1. hexagonal La2O3, Si_La-H_i, in the q = 0 charge state: r²SCAN (remark: such values missed their lab check, which had only other elements) initial-state La 3d core-level binding energy shift relative to the pristine crystal for an atom 2.0 Å from the defect center 0.23 eV, initial-state La 3d BE shift vs. the perfect crystal (avg. of 2 atoms, 2.5 Å from defect center) 0.28 eV, initial-state La 3d core-level binding energy shift relative to the pristine crystal for an atom 4.8 Å from the defect center 0.19 eV